DFT results

According to PET-OMAD, anharmonic (SCPH) (on a structure that the potential relaxed and DFT didn't), BeKH3 in Pnma (temperature: 300) has a lowest static frequency in the superlattice at 300 K by SCPH in a learned potential of -34 cm⁻¹, a static frequency of the softest mode that doubles the cell at 300 K by SCPH in a learned potential of -20 cm⁻¹ and an anharmonicity σ at 300 K by SCPH in a learned potential of 0.41. According to PET-MAD, anharmonic (SCPH), on a structure that the potential relaxed and DFT didn't, corderoite (Hg3S2Cl2) (temperature: 300) has a lowest static frequency in the superlattice at 300 K by SCPH in a learned potential of 14 cm⁻¹, a static frequency of the softest mode that doubles the cell at 300 K by SCPH in a learned potential of 14 cm⁻¹, a static frequency of the lowest optical mode at Γ, if it's polar, at 300 K by SCPH in a learned potential of 26 cm⁻¹, an anharmonicity σ at 300 K by SCPH in a learned potential of 0.29, a vibrational free energy at 300 K by SCPH in a learned potential of -54.0 meV per atom and a temperature from which it is stable by SCPH in a learned potential of 0.0 K. At the PET-MAD, anharmonic (SCPH), on a structure that the potential relaxed and DFT didn't level, CuAgK2O4 in Amm2 (temperature: 300) shows a lowest static frequency in the superlattice at 300 K by SCPH in a learned potential of 20 cm⁻¹, a static frequency of the softest mode that doubles the cell at 300 K by SCPH in a learned potential of 35 cm⁻¹, a static frequency of the lowest optical mode at Γ, if it's polar, at 300 K by SCPH in a learned potential of 76 cm⁻¹, an anharmonicity σ, with zero-point motion, at 300 K by SCPH in a learned potential of 0.22, a vibrational free energy at 300 K by SCPH in a learned potential of 15.7 meV per atom and a temperature from which it is stable by SCPH in a learned potential of 0.0 K. At the PET-OMAD, anharmonic (SCPH), on a structure that the potential relaxed and DFT didn't level, Ba2TeF2 in I4/mmm (temperature: 300) shows a lowest static frequency in the superlattice at 300 K by SCPH in a learned potential of 20 cm⁻¹, a static frequency of the softest mode that doubles the cell at 300 K by SCPH in a learned potential of 33 cm⁻¹, a static frequency of the lowest optical mode at Γ, if it's polar, at 300 K by SCPH in a learned potential of 73 cm⁻¹, an anharmonicity σ at 300 K by SCPH in a learned potential of 0.31, a vibrational free energy at 300 K by SCPH in a learned potential of -41.9 meV per atom and a temperature from which it is stable by SCPH in a learned potential of 0.0 K.